DFT results

At the DFT (r2SCAN) level, CuAu2SbSe4 (I-4) (remark: doubtful: the cell and its end members may not have kept one structure) shows an enthalpy of mixing ΔH_mix from the I-42m end members Cu₃SbSe₄ and Au₃SbSe₄ of 0.182 meV/atom.
According to PET-OMat-S (machine-learned potential), Cu2AuSbSe4 (I-42m) (remark: doubtful: the cell and its end members may not have kept one structure) has an enthalpy of mixing ΔH_mix from the I-42m end members Cu₃SbSe₄ and Au₃SbSe₄ of 3.751 meV/atom.